compound, space group, case, method, frequency ω at which the normalized cumulative κL of 100 nm grains reaches 50% [cm⁻¹], frequency ω at which the normalized cumulative κL of 100 nm grains reaches 90% [cm⁻¹]
GePO3F, "P21/c, no. 14", at 300 K, r2SCAN+rVV10, 59, 274
DySBr, "Pmmn, no. 59", at 300 K, r2SCAN+rVV10, 58, 225
CdIn4As4S, "R3m, no. 160", at 300 K, r2SCAN+rVV10, 50, 110
Mg2FeTeO6, "P1, no. 1", at 300 K, r2SCAN+U, 96, 196
BaGa2SiSe6, "P1, no. 1", at 300 K, r2SCAN+rVV10, 33, 110
BaP8, "P-1, no. 2", at 600 K, r²SCAN, 48, 158
Li2SrGeS4, "I-42m, no. 121", at 600 K, r²SCAN, 66, 187
potassium metaborate, "R-3c, no. 167", at 300 K, r²SCAN, 56, 148
MgZnSe2, "P3m1, no. 156", at 300 K, r2SCAN+rVV10, 65, 116
Ba2SnSb2, "Cmc21, no. 36", at 300 K, r2SCAN+rVV10, 36, 79
zircon-type YAsO4, I41/amd, at 600 K, r²SCAN, 99, 245
magnesium tin nitride, "I-42d, no. 122", at 300 K, r²SCAN, 100, 259